Simulation summary

[r²SCAN ΔSCF on r²SCAN+rVV10 geometries] bare GaN(10-10), Ge atom (in GeH3; bonded to 3 H, and to N of the surface) of reacted GeH4 (split into GeH3 (on N) and H (on Ga)), coverage 1.01 per nm² (remark: not checked against measurements; a 3p hole stands in for the 3d one; other products may be lower): Ge 3d5/2 core-level shift with respect to Ge bound to 4 H atoms in gaseous GeH₄ = -0.82 eV, Ge 3d5/2 BE shift, initial-state part (reference: Ge bonded to 4 H in gas-phase GeH₄) = 1.28 eV, electronic relaxation part of the germanium 3d5/2 XPS shift, referenced to Ge attached to 4 H in GeH₄ vapour = -2.10 eV